[TM] Mg3 N6 Nb1 Ta2 [C2/m] (remark: doubtful: it includes the strain energy of another functional's geometry): mixing energy relative to MgTaN2 and MgNbN2 in the R-3m structure = -4.443 meV/atom
[HSE06] Mg3 N6 Nb2 Ta1 [C2/m] (remark: doubtful: it includes the strain energy of another functional's geometry): mixing energy relative to MgTaN2 and MgNbN2 in the R-3m structure = -4.930 meV/atom